First-principles data

Formula  Symmetry  System  Theory  Result
WVO4  Pmn21  +3% biaxial strain in the (010) plane, other dimensions held  rSCAN  DOS within ~0.4 eV of EF 0.352 states/eV per atom; spin polarization near the Fermi level 52.57 %; max. atomic spin moment ms 1.794 μ_B
Co6ZrSiGe5  #183  -  SCAN  DOS within ~0.4 eV of EF 0.508 states/eV per atom
Th2FeN3  Immm  -  r2SCAN  DOS within ~0.4 eV of EF 0.391 states/eV per atom
Hf2WMo3N6  P3m1  +0.8% uniaxial strain along [0001]  r2SCAN  DOS within ~0.4 eV of EF 0.386 states/eV per atom; total energy per atom referenced to zero strain 1.210 meV per atom; σ (uniaxial, tension positive) 4.746 GPa
MoCoAl10  #148  -  WC  DOS within ~0.4 eV of EF 0.483 states/eV per atom
NbW2MoS8  #25  -  r²SCAN+rVV10  DOS within ~0.4 eV of EF 0.215 states/eV per atom
Co2Ni2SnSi7  Fmm2  on the lattice of Co2Ni2Si7Ge  LDA  DOS within ~0.4 eV of EF 0.210 states/eV per atom
Sr3ZrIrO7  I4mm  -  r2SCAN  DOS within ~0.4 eV of EF 0.230 states/eV per atom; spin polarization near the Fermi level -44.39 %; max. atomic spin moment ms 0.474 μ_B
Fe2IrNi3B6  #38  -  PBEsol  DOS within ~0.4 eV of EF 0.445 states/eV per atom; spin polarization near the Fermi level -10.30 %; max. atomic spin moment ms 1.194 μ_B
Ti3W3Al2C4  #156  -  LDA (VWN)  DOS within ~0.4 eV of EF 0.463 states/eV per atom
Au10SnBi  #5  uniaxial strain ∥ [100]: +1.6%  PBEsol  DOS within ~0.4 eV of EF 0.310 states/eV per atom
tantalum(IV) telluride (TaTe2)  #186  -  r²SCAN+rVV10  DOS within ~0.4 eV of EF 0.653 states/eV per atom